Li3Mg2USe6 (C2/m) was studied in DFT-r2SCAN, where its sizes of spin moments (with spin-orbit coupling, U) equals 1.22 μB.

Within DFT-HSE06, C8H10N4O4S (P-1) is found to have a theoretical least direct gap of 2.56 eV and a theoretical band gap with spin-orbit coupling of 2.43 eV.

Within DFT-r2SCAN, Pb4Pt2Sb2O13 (Imm2) is found to have a field gradient Vzz (Sb) of 5.98 ×10²¹ V/m², a field gradient's asymmetry (Sb) of 0.25, a quadrupole coupling size (Sb) of 78.5 MHz and a highest NQR line (Sb) of 23.3 MHz.

Within DFT-r2SCAN, SrFeGa4 (Pmma) is found to have an electrons per atom (filled shells, Fe 3d) of 6.9, a band centre from the Fermi level (filled shells, Fe 3d) of -2.40 eV, an electrons per atom (filled shells, Ga 4s) of 1.2, a band centre from the Fermi level (filled shells, Ga 4s) of -6.08 eV, an electrons per atom (filled shells, Ga 4p) of 2.2 and a band centre from the Fermi level (filled shells, Ga 4p) of -3.24 eV.